{"formula": "the 180° domain wall on (10-10) in wurtzite Al0.917Lu0.083N", "case": "the zigzag inversion boundary IDB*, one random arrangement of 216 sites", "xc": "PBEsol on r2SCAN+rVV10 geometries", "remark": "not checked against measurements", "E_DW [mJ/m²]": 202, "average domain wall migration barrier per unit area for a one-step advance of a flat wall [mJ/m²]": 478}
{"formula": "reaction Sc(MeCp)3* → Sc(cyclo[C(CH2)CHCHCHCH])(MeCp)2* + H* on Al/Sc-terminated Al3Sc(111)", "xc": "harmonic transition-state theory on rev-vdW-DF2", "remark": "this method missed its lab check on barriers", "base-10 logarithm of the forward reaction rate constant in s⁻¹ at 200 °C": 2.1, "base-10 logarithm of the forward reaction rate constant in s⁻¹ at 300 °C": 4.1, "base-10 logarithm of the forward reaction rate constant in s⁻¹ at 400 °C": 5.5, "log10 of the reactive uptake coefficient per gas-surface collision at T = 300 °C": -1.2}
{"formula": "a free-standing (001) film of 6 cation layers cut from polar orthorhombic (Pca21) HfO2", "case": "polar axis c, 1×2 cell, with 2 × (OH⁻ added on the positive face and H⁺ added on the negative face), doped with 2 Dy for Hf and 1 O vacancy per 52 Å² cell, dopants in the middle layers", "xc": "PBEsol on r2SCAN+rVV10 geometries", "remark": "not checked against measurements; the doped film is only metastable; sensitive to the arrangement of H; its sign can depend on which middle layer the dopants took", "vacuum-level offset of the doped film minus that of the undoped film (positively polarized surface relative to negatively polarized surface) [eV]": -1.38}
{"formula": "Pca2₁ HfO₂", "case": "(001)-oriented film at +1% biaxial strain, lowest unconstrained polarization-switching path found for 32 formula units", "xc": "HSE06 on r2SCAN+rVV10 geometries", "calculated band-gap energy (at the transition state) [eV]": 6.2}
{"formula": "HCHO on clean RuAl(110)", "case": "undissociated, 1.00 molecules/nm²", "xc": "rev-vdW-DF2", "remark": "the same calculation in r2SCAN+rVV10 missed its lab check", "ΔE_ads (negative means binding) [eV]": -1.73}
{"formula": "methylated a-SiO₂ (SiOCH model) with 2.8 Si-CH₃ and 1.4 OH per nm²", "case": "reaction O-H* + AlMe2(OiPr) → O-AlMe2* + iPrOH (AlMe2(OiPr) = isopropoxodimethylaluminium), 1.45 nm² periodic slab, gas held at 10 Pa", "xc": "transition-state theory on HSE06-D3(BJ)//r2SCAN+rVV10", "remark": "not checked against measurements; an upper limit; one patch of a glass that a learned potential made; the slab may have a lower form", "−k_B d ln k_des/d(1/T) of the gaseous product at 250 °C [eV]": 1.31, "base-10 logarithm of the product desorption rate constant in s⁻¹ at 250 °C": 5.4}
{"formula": "Nb on S's site in free-standing monolayer 2H-MoS2", "xc": "dielectric-dependent range-separated hybrid r2SCAN", "remark": "such values missed their lab check", "(+1/0) defect level above the top of the valence band [eV]": 1.22, "(+1/0) defect level below the bottom of the conduction band [eV]": 1.53, "CTL (+1/0) w.r.t. vacuum [eV]": -5.44, "(0/-1) defect level above the top of the valence band [eV]": 2.57, "(0/-1) defect level below the bottom of the conduction band [eV]": 0.18, "CTL (0/-1) w.r.t. vacuum [eV]": -4.08}
{"formula": "H-terminated Si(100)-(2×1), one H per surface dimer atom", "case": "reaction H2 → H* + H* (opening one of the surface's Si-Si bonds), slab cell with a surface area of 1.18 nm²", "xc": "r2SCAN+rVV10", "H-Si distance at the transition state (a bond that the reaction forms, shorter of two) [Å]": 1.79, "H-Si distance at the transition state (a bond that the reaction forms, longer of two) [Å]": 2.25, "H-H distance at the transition state, for a bond that the reaction breaks [angstrom]": 0.88, "Si-Si distance at the transition state, for a bond that the reaction breaks [angstrom]": 3.15, "lower limit of the transition-state imaginary frequency [1/cm]": 1003, "zero-point energy correction to the transition-state energy relative to the separated reactants [eV]": 0.07}
{"formula": "a free-standing (100) film of 6 cation layers cut from rutile (P42/mnm) TiO2", "case": "2×2 cell, with 8 H2O taken up on each face per 54 Å² cell", "xc": "r2SCAN+rVV10", "remark": "not checked against measurements", "in-plane cation–anion polar displacement magnitude δ_∥ at the film center [angstrom]": 0.042, "absolute out-of-plane polar displacement of the cations with respect to the anions at mid-film [angstrom]": 0.000}
{"formula": "CHNH₂ adsorbed at the Ru/Si-terminated (110) face of CsCl-type RuSi", "xc": "RPBE//rev-vdW-DF2", "remark": "the same calculation in rev-vdW-DF2 missed its lab check", "reaction energy to form it from the gases CH₄, NH₃ and H₂ [eV]": 1.87}
{"formula": "antipolar Pbca HfO₂ co-doped with 6.25% Sc on the cation sublattice and 3.12% F on the anion sublattice", "case": "fully relaxed, single Hf₃₀Sc₂O₆₂F₂ SQS", "xc": "r2SCAN+rVV10", "effective coordination number of Sc": 7.0, "average bond distance of Sc to its bonded neighbors [angstrom]": 2.150, "effective coordination number of Hf": 6.8, "average bond distance of Hf to its bonded neighbors [angstrom]": 2.132, "effective coordination number of O": 3.5, "average bond distance of O to its bonded neighbors [angstrom]": 2.130}
{"formula": "clean (0001) surface of ruthenium", "case": "C atom (in C13H17HfO; bonded to 3 H and C; C-C 1.49 Å) of reacted Hf(MeCp)2Me(OMe) (split into C13H17HfO (on Ru) and CH3 (on Ru)), areal coverage of 0.63 per square nanometer", "xc": "RPBE ΔSCF on r2SCAN+rVV10 geometries", "remark": "its lab check passed, but had no case like this; other products may be lower", "C 1s XPS peak position on a Fermi-referenced binding-energy scale calibrated with one measured line [eV]": 284.91}
{"formula": "diamond-cubic Ge", "sg": "Fd-3m", "case": "As migration by the interstitial mechanism, path: the lowest for long-range travel, charge +1", "xc": "r²SCAN", "migration barrier [eV]": 0.21}
{"formula": "amorphous indium gallium zinc oxide with an atomic ratio of In:Ga:Zn = 2:3:1", "case": "interstitial H (charge 0; as H on metal; nearest metals Zn at 1.9 Å, Zn at 1.9 Å, In at 2.8 Å, In at 3.0 Å and Ga at 3.2 Å)", "xc": "HSE06 on r2SCAN geometries", "remark": "not checked against measurements; a learned potential made the glass; this form is never the stable one in HSE06", "standard deviation of the full EPR spectrum due to In, Ga and H hyperfine splittings [mT]": 17.4, "standard deviation σ of the entire In, Ga and H hyperfine pattern in ESR after removing the nucleus with the largest contribution [mT]": 6.7, "spin-density participation ratio normalised to a cell of about 170 atoms": 0.041}
{"formula": "the gas-phase dissociation P(OEt)2⁻ → P(OEt) + OEt⁻", "xc": "ωB97M-V//ωB97X-D3(BJ)", "remark": "not checked against measurements", "ΔE of dissociation at 0 K [eV]": 2.65}
{"formula": "Pd5Al3", "sg": "Pbam", "case": "r2SCAN structure, axes c < a < b", "xc": "LAK + Boltzmann transport with a constant mean free path", "remark": "not checked against measurements", "transverse ordinary magnetoresistance Δρ/ρ_0 (three-axis mean, B × mean free path = 100 T·nm) [%]": 2.6, "transverse ordinary magnetoresistance Δρ/ρ_0 (three-axis mean, B × mean free path = 1000 T·nm) [%]": 55, "orbital LMR at B × MFP = 100 T nm (mean of three axes) [%]": 1.7, "orbital LMR at B × MFP = 1000 T nm (mean of three axes) [%]": 26}
{"formula": "elementary step H₂* → 2H* on Mo(110) with a H precoverage of 8.0 × 10¹⁴ atoms/cm²", "case": "lateral cell area: 1.12 nm²", "xc": "optB88-vdW//rev-vdW-DF2", "remark": "the same calculation in rev-vdW-DF2 missed its lab check on clean surfaces' barriers", "reverse E_a relative to isolated adsorbed products [eV]": 1.04, "transition-state energy referenced to the vapour-phase reactant [eV]": -0.16, "ΔE_TS relative to the clean surface (gas-phase reference for both) [eV]": 0.11}
{"formula": "reaction MoF₅* + H* → MoF₄* + HF* on Si-terminated Mo₃Si(110)", "xc": "rev-vdW-DF2", "remark": "this method missed its lab check; a lower path, on which other bonds change too, may exist", "activation energy E_a (reference: reactants adsorbed separately) [eV]": 1.22}
{"formula": "H-containing amorphous SiBCN (8 at.% H, simulated as Si₂₈B₂₄N₅₄C₈H₁₀)", "case": "reaction B-N + H2O → B-OH + H-N of one molecule with one B-N bond, for a typical B–N bond of 1.51 Å, with 2 N and 1 C neighbors on the attacked B and 1 B and 2 Si on the leaving N, whose other bonds make angles of 124° and 140° with this bond", "xc": "PBE0-D3(BJ) on r2SCAN+rVV10 geometries", "remark": "the glass is a bond-switching model; this glass's gap and easiest reactions may be those of defects", "calculated supercell bandgap at the Γ point prior to insertion of the molecule [eV]": 3.82, "calculated supercell band gap at Γ with the unreacted molecule nearby [eV]": 3.82, "calculated HOMO–LUMO gap of the transition-state cell at Γ [eV]": 3.83, "calculated cell bandgap at the Γ point after the reaction [eV]": 3.82}
{"formula": "bare Mo(110) versus bare amorphous Al2O3", "case": "initial uptake of MoCl5 after the inhibitor aniline (100 Pa; a full layer wherever it stays), at 10 Pa precursor", "xc": "transition-state theory on rev-vdW-DF2//r2SCAN+rVV10 (no better than guessing on published processes)", "remark": "this method missed its lab check on sticking probabilities; first steps on ideal surfaces, not a film's selectivity; one patch of a glass that a learned potential made; the limits are for a further step that takes 1 s or no time; this approach missed its lab check on selectivity; uptake on bare Al2O3 may be too high", "lower limit of log10 of the uptake rate on Mo(110) over that on bare Al2O3 (250 °C)": -2.9, "lower limit of log10 of the uptake rate on Mo(110) over that on bare Al2O3 (550 °C)": -3.6, "upper limit of log10 of the uptake rate on Mo(110) over that on bare Al2O3 (250 °C)": 0.0, "upper limit of log10 of the uptake rate on Mo(110) over that on bare Al2O3 (550 °C)": -2.5}
{"formula": "amorphous In-Ga oxide (In:Ga = 2:1)", "case": "In atom (bonded to 6 O; 2.92 Å from the defect) at interstitial H (charge -1; as H on metal; nearest metals Ga at 1.5 Å, Ga at 2.6 Å, Ga at 2.9 Å, In at 2.9 Å and In at 3.3 Å)", "xc": "LAK on r2SCAN geometries", "remark": "such values missed their lab check, which had only other elements; a learned potential made the glass; usually not the lowest form at this charge; includes a lasting rearrangement of the glass", "C_Q (e²qQ/h) of ¹¹⁵In [MHz]": -302}
{"formula": "capture of a free electron by vapor-phase RuCl₂(NH₂) with dissociation to RuCl₂⁻ + NH₂", "xc": "CCSD(T)//ωB97X-D3(BJ)", "remark": "not checked against measurements", "thermochemical threshold E_th(0 K) [eV]": -0.45}
{"formula": "cubic AlRh", "sg": "Pm-3m", "case": "substrate-free layer, 1.05 nm thick, parallel to the (110) plane, slab of 5 atomic layers, ordered H adlayer (8 atoms/nm²) on the top surface", "xc": "r²SCAN", "remark": "not checked against measurements", "hydrogen adsorption energy ΔE_ads per adatom (referenced to ½ H₂, negative if favorable, without zero-point correction) [eV]": -0.47}
{"formula": "free pair of neutral hydrogen and manganese atoms", "case": "lowest-energy state found, separate α and β spatial orbitals", "xc": "scalar-relativistic r2SCAN", "2M_S at R = 0.25 Å": 4, "2M_S at R = 0.3 Å": 4, "2M_S at R = 0.35 Å": 4, "2M_S at R = 0.4 Å": 4, "2M_S at R = 0.45 Å": 4, "2M_S at R = 0.5 Å": 4}